formula	space group	case	method	result
triclinic C$_{17}$H$_{15}$ClO	P$\bar{1}$	-	r²SCAN+rVV10	nearest neighbours (C–H) 1.08 Å; nearest neighbours (C–O) 1.23 Å; nearest neighbours (C–C) 1.35 Å; nearest neighbours (C–Cl) 1.74 Å
orthorhombic W$_{2}$NbSi$_{6}$	C222	-	r2SCAN	volume 13.7 Å³ per atom
orthorhombic PbSr$_{3}$Te$_{4}$	Pmmm	-	r²SCAN+rVV10	nearest neighbours (Pb–Te) 3.29 Å; nearest neighbours (Sr–Te) 3.31 Å
Mn2Co	Pnma	-	r2SCAN	log moment slope with log volume 0.75; hydrostatic bulk modulus 110 GPa
orthorhombic Rh$_{2}$NbYSb$_{2}$	Pmn2$_{1}$	-	r²SCAN shifted to the HSE06 gap	calculated onset above band gap 0.63 eV; onset of direct absorption at 10 per μm 2.03 eV; direct absorption at 589 nm 16 per μm; efficiency of an ideal solar cell 0.5 μm thick by direct absorption 16.4 %
monoclinic CoBaTeO$_{6}$	C2	-	r²SCAN+U	net moment 0.00 μB per atom
rhombohedral Ir$_{2}$CaBa$_{7}$O$_{12}$	R32	-	r2SCAN	magnetisation 0.063 T
orthorhombic GaIr$_{2}$YB	Cmcm	-	r2SCAN	absorption of a small sphere in water (400 to 700 nm) 17 μm²/μm³; absorption of a small sphere in water (700 to 1350 nm) 6.8 μm²/μm³
tetragonal Sn$_{2}$Hf$_{2}$Sc$_{2}$C	I4/mmm	-	r2SCAN	permittivity at 633 nm (ε1) 6.9; permittivity at 633 nm (ε2) 16
monoclinic In$_{3}$Ir$_{2}$MgCa$_{2}$	Cm	193Ir Mössbauer spectrum	r2SCAN	mean isomer shift against Ir metal 0.54 mm/s
triclinic C$_{6}$H$_{17}$AsN$_{2}$O$_{5}$	P$\bar{1}$	-	r²SCAN+rVV10	hole mass (at 22° from [01−1]) 11 m_e; hole mass (at 20° from the normal to the ac plane) 21 m_e; hole mass (at 12° from a) 34 m_e
orthorhombic SnAu$_{2}$Sc$_{3}$	Cmmm	-	r2SCAN	mean Bader basin volume (Sc) 11.6 Å³; mean Bader basin volume (Au) 28.9 Å³; mean Bader basin volume (Sn) 29.9 Å³
hexagonal Cd$_{3}$Gd	P6$_{3}$/mmc	-	r2SCAN	energy of formation -0.30 eV per atom
Na2HAt	P4/nmm	-	r2SCAN	electrons per atom (filled shells, H 1s) 1.6; band centre from the valence band top (filled shells, H 1s) -0.75 eV; electrons per atom (filled shells, At 6p) 5.7; band centre from the valence band top (filled shells, At 6p) -1.32 eV
monoclinic AlZn$_{11}$Sr	C2/m	-	r2SCAN	states at the Fermi level 0.21 per eV per atom
orthorhombic SnScAgSe$_{4}$	Imma	-	r²SCAN+rVV10	electrons per atom (filled shells, Se 4p) 4.7; band centre from the Fermi level (filled shells, Se 4p) -2.54 eV
orthorhombic Sn$_{2}$Pt$_{5}$Y	Immm	-	r2SCAN	states at the Fermi level per eV per atom of its element (Y 4d) 0.22; states at the Fermi level per eV per atom of its element (Pt 5d) 0.19; states at the Fermi level per eV per atom of its element (Sn 5s) 0.049; states at the Fermi level per eV per atom of its element (Sn 5p) 0.31
Pd4Pt4Sn	I4/mmm	-	r2SCAN	states at the Fermi level 1.02 per eV per atom
rhombohedral ReMgF$_{6}$	R$\bar{3}$	-	r2SCAN	mean Bader basin volume (Mg) 4.5 Å³; mean Bader basin volume (Re) 11.6 Å³; mean Bader basin volume (F) 14.8 Å³
monoclinic Sn$_{2}$Ba$_{3}$Sb$_{2}$	C2/m	-	r²SCAN+rVV10	field gradient Vzz (Sn) -12.9 ×10²¹ V/m²; field gradient's asymmetry (Sn) 0.43; field gradient Vzz (Sb) 31.4 ×10²¹ V/m²; field gradient's asymmetry (Sb) 0.01; quadrupole coupling size (Sb) 412 MHz; highest NQR line (Sb) 123 MHz
orthorhombic InNi$_{6}$Sb	Pmm2	-	r2SCAN	states at the Fermi level per eV per atom of its element (Ni 3d) 0.65; states at the Fermi level per eV per atom of its element (In 5s) 0.038; states at the Fermi level per eV per atom of its element (In 5p) 0.21; states at the Fermi level per eV per atom of its element (Sb 5s) 0.046; states at the Fermi level per eV per atom of its element (Sb 5p) 0.26
rhombohedral Zn$_{7}$Sr$_{2}$	R$\bar{3}$m	-	r2SCAN	plasma frequency 4.17 eV; rms Fermi velocity 5.79 ×10⁵ m/s; resistivity times mean free path 17.5 ×10⁻¹⁶ Ω m²; lowest plasma frequency 2.93 eV; highest plasma frequency 4.68 eV; resistivity times mean free path along best axis 14.5 ×10⁻¹⁶ Ω m²
triclinic SnAg$_{2}$AsS$_{4}$	P1	-	r2SCAN	resistivity times mean free path along worst axis 52.8 ×10⁻¹⁶ Ω m²
CuTaTe₃	Pnma	-	r²SCAN+rVV10	resistivity times mean free path along worst axis 824 ×10⁻¹⁶ Ω m²
orthorhombic IrGe$_{2}$	Cmce	-	r2SCAN	permittivity at 633 nm (ε1) 2.7; permittivity at 633 nm (ε2) 17
Ta5GaAlSn	Fmmm	-	r2SCAN	plasma frequency 2.77 eV; rms Fermi velocity 2.97 ×10⁵ m/s; resistivity times mean free path 20.4 ×10⁻¹⁶ Ω m²; lowest plasma frequency 2.36 eV; highest plasma frequency 3.28 eV; resistivity times mean free path along best axis 16.2 ×10⁻¹⁶ Ω m²
rhombohedral RaSeF$_{6}$	R$\bar{3}$m	-	r²SCAN shifted to the HSE06 gap	refractive index at 589 nm (across c) 1.73; refractive index at 589 nm (along c) 1.75
Ag3VSe2S2	Cmm2	-	r²SCAN+rVV10 shifted to the HSE06 gap	refractive index at 589 nm (along a) 3.18; refractive index at 589 nm (along b) 3.16; refractive index at 589 nm (along c) 3.17
orthorhombic Na$_{2}$TeO$_{4}$	Pbcn	-	r²SCAN shifted to the HSE06 gap	onset of direct absorption at 1 per μm 4.50 eV; calculated onset above band gap 0.60 eV; onset of direct absorption at 10 per μm 5.07 eV; direct absorption at 589 nm 0.00 per μm; efficiency of an ideal solar cell 0.5 μm thick by direct absorption 0.0 %
Pr$_6$CoBr$_{10}$	#2	-	r²SCAN+rVV10	elastic constant (C44) 6.8 GPa; elastic constant (C55) 9.0 GPa; elastic constant (C66) 9.8 GPa; elastic constant (C14) 0.2 GPa; elastic constant (C15) -0.8 GPa; elastic constant (C16) 2.0 GPa
cubic perovskite TaThN$_{3}$	-	-	r2SCAN	nearest neighbours (Ta–N) 2.02 Å; nearest neighbours (Th–N) 2.86 Å
cubic NbTa	Pm$\bar{3}$m	-	r2SCAN	energy of formation 0.01 eV per atom